Task: estimate the r2SCAN+rVV10 result for ZrCl3 (space group C2/m).
Answer: ΔE_f -2.11 eV/atom
In the lab, ZrCl3 (ZrI3 type) shows a formation enthalpy of -710 kJ/mol.

Task: estimate the DFT-r2SCAN result for cubic Al7Co8Zn (space group Pm-3m, no. 221).
Answer: mean energy for a set of vacant lattice sites 1.68 eV